r2SCAN+D3(BJ)-ATM gives orthorhombic CaMgO₂ (space group #59) a low-frequency dielectric constant of 23.1.